Computed values

GGA-PBEsol predicts that SrCa$_2$Zn$_2$Ga$_7$ (R$\bar{3}$m) has an electronic density of states near the Fermi level (within about 0.4 eV) of 0.344 states/eV per atom, a G$_H$ of 33.64 GPa, a VRH-averaged elastic modulus E of 84.47 GPa, an elastic constant C$_{11}$ of 97.81 GPa, an elastic constant C$_{12}$ of 30.44 GPa and an elastic constant C$_{13}$ of 40.00 GPa.
GGA-PBEsol predicts that phosphorus substituting for silicon (site 1 of 2) in CsSiTe$_3$ (Cc) (on 1 of 8 sublattice sites) has an energy of substitution of 1.12 eV.
GGA-PBEsol predicts that neutral hydrogen at an interstitial site in Ga$_3$Al$_5$P$_2$As$_6$ (R3m) (48-atom supercell) has a computed widest DOS gap near the Fermi level E$_F$ of 0.881 eV and a computed occupied-unoccupied gap of 0.000 eV.
GGA-PBEsol gives silicon substituting for oxygen (next to 2 Sc and 1 Ta) in wolframite-type ScTaO$_4$ (P2/c) (on 1 of 16 sublattice sites) an a of 4.784 Å, a unit-cell parameter b of 5.887 Å, a c of 5.158 Å, an average distance from the dopant site to its 3 nearest neighbors of 2.264 Å and a volume change per atom of 4.630 %.
HSE predicts that the (100) surface of Ag$_8$As (I4/mmm) (slab thickness = 17.3 Å) has an electronic density of states near the Fermi level (within about 0.2 eV) of 0.275 states/eV per atom.
r2SCAN+D3(BJ) gives the (010) surface of Cs$_2$PdAuO$_4$ (Amm2) (slab thickness = 10.4 Å) an electronic density of states near the Fermi level (within about 0.2 eV) of 0.729 states/eV per atom.
DFT-LDA gives hafnium substituting for titanium in a sheet of TiS$_2$I$_2$ (on 1 of 8 sublattice sites) an ionization potential of 6.09 eV.
PET-OMat-S (machine-learned potential) gives Nb2V2C3 (C2/m) a G$_H$ of 133.7 GPa, a VRH-averaged elastic modulus E of 333.5 GPa, an isotropic Poisson ratio (VRH) of 0.248, a polycrystalline longitudinal sound velocity of 7.742 km s⁻¹, a v$_t$ (polycrystal) of 4.484 km s⁻¹ and a Debye temperature from elastic constants of 655.5 K.